[RPBE//rev-vdW-DF2] COH(ads) → OH(ads) + C(ads) on Rh(111): activation energy from the adsorbed reactant = 1.79 eV